DFT results

formula & space group & theory & mixing enthalpy with respect to P21/m ScIBr and P21/m LaIBr [meV atom⁻¹] \\
\hline
LaScI$_2$Br$_2$ & Pm & HSE06+D3(BJ) & 4.467 \\